ωB97M-V//ωB97X-D3(BJ) run on gas-phase dissociation SbH2(SiMe3)⁻ → SbH2⁻ + SiMe3 (remark: not checked against measurements; the ion is at best metastable) finished: ΔE of dissociation at 0 K = 0.83 eV
PBEsol + Boltzmann transport with a constant mean free path run on Laves phase Cu₃Mg₂Si, r2SCAN lattice parameters and atomic positions (remark: the same calculation in r2SCAN missed its lab check; so anisotropic that a polycrystal's value can lie far from the mean) finished: apparent carrier conc. n_Hall at 295 K (from magnitude of avg. RH) = 4.86 ×10²² cm⁻³, 295 K Hall mobility per nm of MFP = 0.883 cm²/Vs
HSE06-D3(BJ)//r²SCAN+rVV10 run on amorphous SiO₂ with 4.1 OH per 100 Å² of surface, inhibitor layer of aniline (bound by aniline + OH* → C6H6N* + H2O), 1.45 nm² supercell (remark: r2SCAN+rVV10 missed its lab check on layers' densities and losses; one patch of a glass that a learned potential made; the full layer is unfavourable at 200 °C and 100 Pa; the slab has a lower form; this layer may not form) finished: θ_sat, until sites run out or further molecules gain over 0.5 eV less than the first = 3.4 molecules per nm²
rev-vdW-DF2 run on reaction cyclo[CCHCHCHCH]* → cyclo[CCCHCHCH]* + H* on Mo/Si-terminated tetragonal MoSi2(110) (remark: this method missed its lab check) finished: activation energy from the adsorbed reactant = 0.56 eV
PBE0-D3(BJ)//ωB97X-D3(BJ) run on gas-phase dissociative ionization e⁻ + B(NMe2)2 → B(NMe2) + NMe2⁺ + 2 e⁻ (remark: not checked against measurements; a ground state's spin is unsure; the ion is taken intact, though it has a lower isomer) finished: reaction threshold energy from thermochemistry at 0 K = 12.15 eV
r²SCAN+rVV10 run on Sb_5/h-BN monolayer, most stable isomer lying flat on the surface finished: shortest intracluster Sb–Sb distance = 2.65 Å, shortest distance to a surface N atom = 3.55 Å, sum of the Bader charges of the cluster atoms = 0.07 e, μ_spin(cluster), Hirshfeld = 1.0 Bohr magnetons, metal–support adhesion energy of the whole cluster, with the free cluster held in its adsorbed shape (positive if bound) = 0.74 eV
r2SCAN run on a-InGaZnO₄, In atom (neighbours O at 2.11, 2.14, 2.16, 2.20 and 2.27 Å; nearest metal In at 3.22 Å; 4.95 Å from the defect) at an O vacancy (charge +1; the missing O was bonded to 1 In, 1 Ga and 2 Zn; nearest metals Ga at 1.9 Å, Zn at 2.2 Å, Zn at 2.3 Å, In at 2.4 Å and Zn at 3.3 Å) (remark: not checked against measurements; a learned potential made the glass; it may ionize in a larger cell; this method's Ga and In couplings were 30 to 70% too small in two measured radicals; the isotropic part lacks core polarization; this form is never the stable one in HSE06) finished: Fermi contact term for ¹¹⁵In = 214 MHz, ¹¹⁵In A-tensor principal value (smallest by absolute value) = 212 MHz, principal value of A(¹¹⁵In) with the second-largest magnitude = 212 MHz, ¹¹⁵In hyperfine coupling tensor principal component (largest in magnitude) = 219 MHz
PBEsol on r²SCAN geometries run on single interstitial Co atom in a-HfO₂, Fermi energy at midgap (remark: not checked against measurements; a learned potential made the glass) finished: charge state with the lowest formation energy = 2 e
PBEsol on r²SCAN geometries run on hafnium(IV) oxide, PKA on the O sublattice, monoclinic baddeleyite structure, axes a < b < c, β = 99°, bonded to 4 Hf, 192-atom cell at 0 K, kicked about 3° off the line of one of its bonds, towards that neighbour, 3° from pointing at a bonded neighbour, 53° from the c axis, on a line that passes 0.1 Å from the Hf atom 2.1 Å ahead, one trajectory after a recoil of 35.7 eV (remark: not checked against measurements; the pseudopotentials are a few % off in the closest collision) finished: max. PE over trajectory frames (perfect lattice taken as zero) = 32.27 eV
CCSD(T) with measured sublimation enthalpies and rev-vdW-DF2's formation energy of the solid run on the reaction 3 MoO2Br2(g) + 10 SiCl4(g) + 20 H2(g) → Mo3Si(s) + 3 SiBr2(g) + 6 SiO(g) + 40 HCl(g) finished: 298 K reaction enthalpy = 35.87 eV
r²SCAN+rVV10 run on rock salt-type AlN:Lu (33.3% of cations), zero stress, one Al₃₂Lu₁₆N₄₈ special quasirandom structure (SQS) finished: effective coordination number of Al = 5.4, average bond length of Al = 2.067 Å, effective coordination number of Lu = 5.7, average bond length of Lu = 2.252 Å, effective coordination number of N = 5.3, average bond length of N = 2.115 Å
r²SCAN on HSE06 geometries run on magnesium monoxide, vacant Mg site, charge +2, spin 2, about D4h symmetry, nucleus: Mg with 6 O at 2.06 to 2.11 Å, 4.74 Å from the atom with the most spin, mean of 2 alike (remark: HSE06, which gave the structure, may spread the hole too far; the isotropic part lacks core polarization) finished: isotropic part of the ²⁵Mg hyperfine tensor = 0.45 MHz, anisotropic ²⁵Mg hyperfine coupling constant b (A∥ = a + 2b) = -0.11 MHz
transition-state theory on r²SCAN+rVV10 run on amorphous Al₂O₃ with 7.2 OH per 100 Å² of surface, reaction O-H* + Ru(EtCp)2 → O-Ru(EtCp)* + EtCpH (Ru(EtCp)2 = bis(ethylcyclopentadienyl)ruthenium) at a full inhibitor layer of aniline (bound by aniline + OH* → C6H6N* + H2O; 4.5 per nm²), A = 1.11 nm², P = 10 Pa (remark: not checked against measurements; from a constrained structure, not a true saddle; one patch of a glass that a learned potential made; the final products' energy is unknown; the slab has a lower form; with estimated vibrations) finished: log10 of the site-normalised net rate (s⁻¹) at 150 °C, parallel reactions not considered = -106.4, log10 of the site-normalised net rate (s⁻¹) at 250 °C, parallel reactions not considered = -86.5, log10 of the site-normalised net rate (s⁻¹) at 350 °C, parallel reactions not considered = -73.0
RPBE run on C16 copper dialuminide, Pt replacing Cu (remark: not checked against measurements) finished: V_rel = 4.9 Å³, rate of change of formation energy with (001) in-plane biaxial tensile strain = -25 meV/%, ∂E_form/∂ε for [100] uniaxial loading with free lateral relaxation, tensile strain positive = -8 meV/%
LDA run on (Ga, P) co-doped anatase TiO₂ (1 Ga_Ti + 1 P_Ti in 8 f.u.), most stable configuration found, cell and ions fully relaxed, P1 symmetry, ideal anatase axes (a ≤ b), single-domain response at fixed strain, T = 0 K (remark: the same calculation in r2SCAN+rVV10 missed its lab check) finished: average total (electronic + ionic) dielectric constant = 28.8, static dielectric constant ε0 in the a direction = 37.9, zero-frequency dielectric constant for E ∥ b = 31.5, static permittivity εc = 17.0
transition-state theory on optB88-vdW//r²SCAN+rVV10 run on clean (0001) facet of Ru, butylphosphonic acid adsorbed, 1.01 nm² supercell (remark: not checked against measurements) finished: Arrhenius activation energy Ea,des for desorption of the intact molecule, T = 250 °C = 1.55 eV, base-10 logarithm of the rate constant for desorption of the intact molecule in s⁻¹ at 150 °C = 0.4, base-10 logarithm of the rate constant for desorption of the intact molecule in s⁻¹ at 250 °C = 4.0, base-10 logarithm of the rate constant for desorption of the intact molecule in s⁻¹ at 350 °C = 6.4, base-10 logarithm of the rate constant for desorption of the intact molecule in s⁻¹ at 450 °C = 8.1
rev-vdW-DF2 run on isolated selenium adatom on an unsupported 2H-WSe₂ monolayer (remark: not checked against measurements) finished: uncharged defect formation energy with solid selenium as the reservoir = 1.43 eV, defect formation energy in the neutral charge state, W-rich limit = 2.17 eV, defect formation energy in the neutral charge state, Se-rich limit = 1.43 eV
harmonic transition-state theory on optB88-vdW//rev-vdW-DF2 run on reaction BI* + H* → HI* + B* on Mo(321) (remark: the same calculation in rev-vdW-DF2 missed its lab check on barriers; only an estimate, as no saddle converged) finished: log10(kf/s⁻¹) at 200 °C, per site at unit coverages = 2.9, log10(kf/s⁻¹) at 300 °C, per site at unit coverages = 4.8, log10(kf/s⁻¹) at 400 °C, per site at unit coverages = 6.2
HSE06 run on c-diindium trioxide, Cr replacing In, charge +1, spin 1, on the In site with 6 O at a mean 2.19 Å, about C2 symmetry, nucleus: In with 6 O at 2.11 to 2.26 Å, 3.83 Å from the atom with the most spin, mean of 2 alike (remark: the isotropic part lacks core polarization) finished: A(¹¹⁵In) principal value (smallest in magnitude) = 13.7 MHz, principal ¹¹⁵In hyperfine coupling constant of intermediate magnitude = 14.9 MHz, largest-magnitude principal value of the ¹¹⁵In hyperfine tensor = 15.6 MHz
HSE06-D3(BJ)//r²SCAN+rVV10 run on LiF(100) surface, reaction Li* + F* + Ga(NMe2)3(g) → Li(NMe2)* + GaF(NMe2)2(g) at a top Li atom (originally bonded to 5 F), 1.18 nm² surface cell (remark: not checked against measurements) finished: reaction energy of the ligand uptake step = 2.10 eV
r²SCAN+rVV10 run on Si(100)-(2×1), with one H on each dimer atom, etch step (*Si)2(*SiH)Si(CH3) + HCl(g) → (*Si)2SiCl(CH3) + *SiH2 (HCl breaking the Si-Si dimer bond), 1.18 nm² cell (remark: its k-points omit Γ, so the gap may be too wide) finished: calculated pre-reaction bandgap of the thin slab with surface states = 1.68 eV, calculated electronic band gap of the thin slab in the transition structure, with surface states included = 1.73 eV, calculated energy gap Eg of the thin slab with its surface states after reaction, before product desorption = 1.73 eV
LDA run on polar orthorhombic (Pca21) HfO₂ with Gd on 6.25% of the cation sites and Ta on 6.25% of the cation sites, stress-free, single Hf₂₈Gd₂Ta₂O₆₄ special quasirandom structure, collective polarization reversal through the nonpolar tetragonal intermediate (remark: not checked against measurements) finished: ferroelectric switching barrier = 61.8 meV per formula unit, energy offset of the reversed-polarization state from the starting state, without dopant migration = -3.9 meV per formula unit, switched charge density along c divided by two (Ps) = 56.1 μC/cm²
transition-state theory on HSE06-D3(BJ)//r²SCAN+rVV10 run on otherwise clean GaAs(110), reaction PH2* → PH* + H* (decomposition of an adsorbed fragment; the group's H moves to a surface As atom that is three or more bonds from its site, and its P atom bonds to a surface Ga atom that is two bonds from its site) at two bonded surface atoms (Ga-PH2 and As-H), 1.35 nm² cell (remark: r2SCAN+rVV10 missed its lab check on barriers) finished: log10 of the rate coefficient for crossing the barrier, in s⁻¹, at 400 °C = -1.2, log10 of the rate coefficient for crossing the barrier, in s⁻¹, at 550 °C = 1.2, log10 of the rate coefficient for crossing the barrier, in s⁻¹, at 700 °C = 2.8
PBEsol run on titanium (P6₃/mmc, #194), {10-10}⟨11-20⟩ edge dislocation, 1/3⟨11-20⟩ dislocation on (11̄00), line parallel to [0001], dipole separation 23 Å under periodic boundary conditions (remark: not checked against measurements; includes a splitting whose width the cell sets) finished: dislocation core energy with the core cutoff radius set to b = 0.298 eV/Å
r²SCAN+rVV10//rev-vdW-DF2 run on elementary step CH₃C(CH₂)(CH₃)N* + * → CH₃C(CH₃)N* + CH₂* on W(110) (remark: the same calculation in rev-vdW-DF2 missed its lab check) finished: activation energy from the adsorbed reactant = 0.53 eV
r²SCAN on HSE06 geometries run on wurtzite GaN (P63mc), Ga on N's site, charge +3, spin 1/2, about Cs symmetry, nucleus: Ga with 4 N at 1.92 to 1.96 Å, 4.63 Å from the atom with the most spin, mean of 2 alike (remark: this charge is never the stable one; the isotropic part lacks core polarization; in a test radical the isotropic part was over 25% off the all-electron value) finished: Fermi contact term for ⁶⁹Ga = 26.4 MHz, ⁶⁹Ga anisotropic hyperfine parameter b (A∥ = a + 2b) = 4.32 MHz
BEEF-vdW + harmonic transition-state theory on rescaled rev-vdW-DF2 geometries and vibrations run on outward migration of boron at Cu(111), 2.0 boron atoms per square nanometer, reaching the best surface site from the best buried site no deeper than 2.15 Å (remark: not checked against measurements) finished: decimal logarithm of the rate constant k in reciprocal seconds at 200 °C = 3.1, decimal logarithm of the rate constant k in reciprocal seconds at 300 °C = 4.8, decimal logarithm of the rate constant k in reciprocal seconds at 400 °C = 6.1
TASK run on near-interfacial V_O defect with one N atom added, a-HfO₂ on a-In₂O₃, d_int = 5.4 Å (in a-HfO₂, from interface #1) (remark: one site in one model; shallow levels aren't counted; the defect moves or rebonds away from this site; includes a wider rearrangement of the stack) finished: stable charge state at the a-In₂O₃ VBM = 4 e, equilibrium defect charge in the n-type limit, EF = EC of amorphous In₂O₃ = -1 e
r2SCAN run on aluminium antimonide (F4̄3m, #216), (111) nanotwin three interplanar spacings thick, upper and lower faces combined finished: expansion normal to the fault plane = 0.029 Å, change in electron potential energy across the fault in the direction of the cation face = 0.006 eV
HSE06 on r²SCAN geometries run on amorphous 2:2:1 indium-gallium-zinc oxide, O atom (bonded to 2 In, 1 Ga and 1 Zn at 1.92 to 2.19 Å), defect-free, melt-quenched sample 5 (remark: such values missed their lab check; a learned potential made the glass; the sign means little, as η is near 1) finished: C_Q(¹⁷O) = 1.97 MHz
r2SCAN run on amorphous 3:1:2 indium-gallium-zinc oxide, nearest metal to an H on metal at an O vacancy holding one H (charge +1) (remark: such values missed their lab check, which had only other elements; a learned potential made the glass; some sites aren't minima in HSE06; some sites include a lasting rearrangement of the glass) finished: mean magnitude of the ¹¹⁵In quadrupolar coupling constant C_Q over 9 sites where that atom is In = 205 MHz, lower end of the range of ¹¹⁵In C_Q magnitudes at 9 indium sites = 97 MHz, max. absolute ¹¹⁵In QCC (C_Q, 9 In sites) = 291 MHz, SD (1σ) of abs(C_Q) for ¹¹⁵In over 9 In sites = 63 MHz, size of the quadrupole coupling C_Q of ¹¹⁵In (mean over the 6 sites where it's bonded to 4 O and 1 H) = 194 MHz, size of the quadrupole coupling C_Q of ¹¹⁵In (mean over the 3 sites where it's bonded to 5 O and 1 H) = 228 MHz
r²SCAN+rVV10 run on polar orthorhombic (Pca21) Hf0.5Zr0.5O2 with S on 6.25% of the anion sites, stress-free, one quasi-random Hf16Zr16O60S4 cell finished: average QTAIM atomic charge of Hf = 2.70 e, average QTAIM atomic charge of Zr = 2.65 e, average QTAIM atomic charge of O = -1.35 e, average QTAIM atomic charge of S = -1.15 e